Formula  Symmetry  Case  Functional  Atomic volume [Å³/atom]
NbWSi4  Amm2  +0.75% biaxial strain in the (010) plane  DFT-PBE  15